Computed values

Task: estimate the HISS result for interstitial H near the SiO2/Al0.25Ga0.75N interfaces on both polar faces (2.4 Å into the amorphous SiO2 from interface 1, the metal face, (0001), of Al0.25Ga0.75N against SiO2, bonded to 1 O at charge +1, bonded to 1 Al + 1 Si at charge -1) (remark: one site in one model; shallow levels aren't counted; its depth differs with its charge).
Answer: stable defect charge at E_F − E_V = 0, with E_V that of Al0.25Ga0.75N 1 e and stable defect charge state at E_F = E_C of Al0.25Ga0.75N -1 e

Task: estimate the r2SCAN result for substitutional Si replacing the dangling-bond Al of the N3 back-bonded site near a Si3N4–polar Al0.25Ga0.75N interface (within Al0.25Ga0.75N at 0.7 Å from interface 1, formed by Si3N4 and the metal-polar (0001) surface of Al0.25Ga0.75N) (remark: one site in one model; shallow levels aren't counted; the defect moves or rebonds away from this site).
Answer: stable defect charge at E_F − E_V = 0, with E_V that of Al0.25Ga0.75N 2 e and stable defect charge state at E_F = E_C of Al0.25Ga0.75N 0.00 e